Crystal & Space group & Method & Remark & Lattice constant c [Å] \\
\hline
rhombohedral ZrSSe & R3m & PBE+D3(BJ) & doubtful & 18.37 \\
trigonal Pb$_3$Si & P3m1 & DFT-PBEsol & doubtful & 7.861 \\